Calculated properties

LaFeGe₃ in No. 107, (100) slab, 8.6 Å thick by DFT (r2SCAN) (remark: doubtful: the cells may be in different spin or electronic states, so their differences needn't come from the stated change) -> D(E) averaged from about 0.2 eV below to about 0.2 eV above E_F 0.418 states/eV per atom
Cr₅Al in No. 65, (100) slab, 8.2 Å thick by BLYP (remark: doubtful) -> electron work function 4.15 eV
Cr₃Se₈ in No. 148 by DFT (PBEsol) -> D(E) averaged from about 0.4 eV below to about 0.4 eV above E_F 0.254 states/eV per atom, degree of spin polarisation around E_F -48.42 %, highest spin magnetic moment among all atomic sites 2.651 Bohr magnetons
AgZn2GaS4, (100) film, about 11 Å thick ({110} on the underlying tetragonal axes), with O for the outermost S by hybrid DFT (HSE06) -> theoretical band gap 3.07 eV
NaLa₂TlSe₃S in No. 6 by hybrid DFT (HSE06) -> ΔE_f -1.80 eV/atom
BaCaRh₆Ge₄ in No. 191 by DFT-LDA (remark: doubtful) -> D(E) averaged from about 0.4 eV below to about 0.4 eV above E_F 0.428 states/eV per atom
chalcopyrite cadmium tin diarsenide, Sb incorporated on the As sublattice, on 1 of 16 sublattice sites by DFT (r2SCAN) -> unit-cell edge length a 6.183 Å, unit-cell edge length c 12.05 Å, ⟨d⟩ from the doped site to its 4 NNs 2.786 Å, ΔV_atom/V_atom 1.347 %
NbMo₃S₄Se₄ in No. 25, Sb incorporated on the Se sublattice (next to 3 Mo), on 1 of 8 sublattice sites by r²SCAN+D3(BJ) -> substitution energy E_sub 1.98 eV
caesium ozonide in No. 14, (010) slab, 9.0 Å thick by SOGGA (remark: doubtful: it includes the strain energy of another functional's geometry) -> surface energy γ 0.10 J m⁻²
TaV₂MoO₆ in No. 1, F incorporated on the O sublattice (site 2 of 2), on 1 of 18 sublattice sites by vdW-DF-C09 (remark: doubtful) -> net spin magnetization integrated over the cell 8.028 Bohr magnetons, highest spin magnetic moment among all atomic sites 2.084 Bohr magnetons
TiMo₂Ga₂ in No. 127, (100) slab, 16.7 Å thick by MVS (remark: doubtful) -> electron work function 4.27 eV
CsCaSbBr₆ in No. 149, (112̄0) slab, 7.3 Å thick by HISS -> theoretical smallest valence-to-conduction band gap at the same k-point 4.196 eV
SnPb₄HgSe₆ in No. 5 by DFT (r2SCAN) -> cell volume per atom 28.3 Å3/atom
Ta₃W₂Mo₃ in No. 71, (010) slab, 6.7 Å thick by DFT (r2SCAN) -> electron work function 4.75 eV
Ti₅NbCo₄ in No. 123 by optB88-vdW (remark: doubtful: it includes the strain energy of another functional's geometry) -> ΔE_f -0.34 eV/atom
Sr4PdAu3Zn4 in Pm by r²SCAN+D3(BJ) -> D(E) averaged from about 0.4 eV below to about 0.4 eV above E_F 0.527 states/eV per atom, formation energy referenced to the Pnma phases of SrPdZn and SrAuZn 2.266 meV atom⁻¹
Y6PtIn2 in P-62m, Hf substituting for Y (14-fold site), 1 in 18 by DFT (r2SCAN) -> substitution energy E_sub 0.45 eV
K₂NaCrH₆ in No. 225, neutral H vacancy, supercell of 30 atoms by WC -> net spin magnetization integrated over the cell 10 Bohr magnetons, highest spin magnetic moment among all atomic sites 3.474 Bohr magnetons
MgAl2GeO6 in C2/c, (010) surface, 10.2 Å film by DFT (PBEsol) -> E_vac − E_CBM 3.86 eV
Sr₂Sb₂O₂Te₃ in No. 12 by DFT (PBEsol) (remark: doubtful: the gap is so narrow that the bands may be inverted) -> directional harmonic mean hole mass ⟨1/m_h*⟩⁻¹ 0.225 m_0
Mg₅Cu in No. 189 by rVV10 -> D(E) averaged from about 0.2 eV below to about 0.2 eV above E_F 0.291 states/eV per atom
SnS2 in R-3m, Ti substituting for Sn (site 1 of 2), 1 in 12 by r²SCAN+rVV10 -> substitution energy E_sub -2.29 eV
SrPdAs in No. 194, (112̄0) slab, 4.2 Å thick by hybrid DFT (HSE06) (remark: doubtful: it includes the strain energy of another functional's geometry) -> surface energy γ 1.00 J m⁻²
Nb₂FeNiSn₂ in No. 122 by hybrid DFT (HSE06) -> ρ_calc 8.607 g cm⁻³, mean nearest-neighbour distance 2.524 Å, unit-cell edge length a 5.923 Å, unit-cell edge length c 11.83 Å, mean Ni–neighbor distance (8 nearest neighbors) 2.578 Å